Simulation summary

| formula | space group | case | functional | remark | result |
|---|---|---|---|---|---|
| tetragonal CuGa2SbSe2 | I-4m2 | - | DFT (PBEsol) | - | R at 589 nm 33.09 %; refractive index at 589 nm 3.574; imaginary part of the refractive index at 589 nm 0.666; refractive index at 193 nm 1.361; imaginary part of the refractive index at 193 nm 2.262 |
| trigonal LaTaSbO6 | P312 | - | CHGNet 0.3.0 (machine-learned potential) | - | average volume per atom 15.0 Å³/atom |
| rhombohedral Rb3K2LiSb2 (rubidium potassium lithium antimonide) | R-3m | - | DD-RSH-CAM | - | calculated minimum vertical band gap 1.658 eV |
| orthorhombic CN2OSe2 | P212121 | - | rev-vdW-DF2 | - | E_form 0.40 eV/atom |
| Gd2Au2In | P4/mbm | - | HSE06 hybrid DFT | - | density of states N(E) averaged over approximately E_F ± 0.2 eV 0.401 states/eV per atom; degree of spin polarisation around E_F -11.89 %; largest on-site spin moment 7.208 μB |
| rhombohedral HfSnPtSe6 (hafnium tin platinum selenide) | R3 | at a pressure of 1 GPa | HSE06+D3 | - | average volume per atom 24.1 Å³/atom |
| Cs2SiAsP | Ima2 | - | LAK | doubtful: it includes the strain energy of another functional's geometry | E_form -0.58 eV/atom |
| tetragonal Ba2CoAgN (barium cobalt silver nitride) | P4/mmm | - | PBEsol+DMFT | - | largest lasting magnetic moment of any d shell in the paramagnetic regime 1.088 μB; maximum instantaneous local moment of a d shell 1.802 μB; quasiparticle mass enhancement factor m*/m_b 2.811 |